Simulation summary

According to DFT (LDA), the Zn₂AsBr (112̄0) surface (space group R3m) (slab thickness = 10.1 Å) has an average nearest-neighbor distance ⟨dNN⟩ of 2.367 Å, a z_max − z_min of the slab's atomic positions of 8.869 Å and a shortest interatomic distance of 2.289 Å. At the DFT-PBEsol level, the HfZrCN (112̄0) surface (space group R3m) (slab thickness = 4.9 Å) shows an average nearest-neighbor distance ⟨dNN⟩ of 2.181 Å, a z_max − z_min of the slab's atomic positions of 3.294 Å and a shortest interatomic distance of 2.132 Å. According to DFT-r2SCAN, the LaAu₂ (101̄1) surface (space group P6/mmm) (slab thickness = 13.5 Å) has an average nearest-neighbor distance ⟨dNN⟩ of 2.884 Å, a z_max − z_min of the slab's atomic positions of 11.51 Å and a shortest interatomic distance of 2.743 Å. According to DFT-PBE, the SrPd₂As₂ (1 0 0) surface (space group P4/nmm) (slab thickness = 4.5 Å) has an average nearest-neighbor distance ⟨dNN⟩ of 2.621 Å, a z_max − z_min of the slab's atomic positions of 2.860 Å and a shortest interatomic distance of 2.498 Å. At the r2SCAN+D3(BJ) level, a 2D form of GaS (space group P6̄m2) (1 ML) shows an average nearest-neighbor distance ⟨dNN⟩ of 2.327 Å, a vertical distance between the top and bottom atoms of 4.588 Å and a length of lattice vector a of 3.575 Å. At the DFT-PBE level, the (11-20) surface of PbSnSTe (space group R3m) (6.6 Å film) shows an average nearest-neighbor distance ⟨dNN⟩ of 2.743 Å, a z_max − z_min of the slab's atomic positions of 4.614 Å and a shortest interatomic distance of 2.554 Å. According to DFT-r2SCAN, the (110) surface of AlSb (space group F-43m) (11.0 Å film) has an average nearest-neighbor distance ⟨dNN⟩ of 2.660 Å, a z_max − z_min of the slab's atomic positions of 9.242 Å and a shortest interatomic distance of 2.639 Å. According to DFT-PBEsol, the MnFeNi (112̄0) surface (space group P3m1) (slab thickness = 4.9 Å) (remark: doubtful) has an average nearest-neighbor distance ⟨dNN⟩ of 2.282 Å, a z_max − z_min of the slab's atomic positions of 3.493 Å and a shortest interatomic distance of 2.247 Å. At the PBE+D3(BJ) level, a 2D form of PtAsBr (space group P3m1) (layer count 2) shows an average nearest-neighbor distance ⟨dNN⟩ of 2.549 Å, a vertical distance between the top and bottom atoms of 9.084 Å and an average interlayer spacing of 6.019 Å. At the DFT-PBE level, Fe₄Pt₂NiPdB₄ (space group Amm2) (remark: doubtful: the cells may differ in a second way, such as a distortion that only some of them made, so their differences needn't come from the stated change) shows an average nearest-neighbor distance ⟨dNN⟩ of 2.146 Å, a mean interatomic distance between nickel and its 4 nearest neighbouring atoms of 2.094 Å and a mean interatomic distance between palladium and its 4 nearest neighbouring atoms of 2.365 Å. According to DFT-PBEsol, the IrCoSi₄ (112̄0) surface (space group R3̄m) (slab thickness = 3.9 Å) has an average nearest-neighbor distance ⟨dNN⟩ of 2.275 Å, a z_max − z_min of the slab's atomic positions of 2.028 Å and a shortest interatomic distance of 2.221 Å. At the DFT-PBEsol level, the MgSnCS (112̄0) surface (space group R3m) (slab thickness = 3.8 Å) shows an average nearest-neighbor distance ⟨dNN⟩ of 2.135 Å, a z_max − z_min of the slab's atomic positions of 2.113 Å and a shortest interatomic distance of 1.978 Å.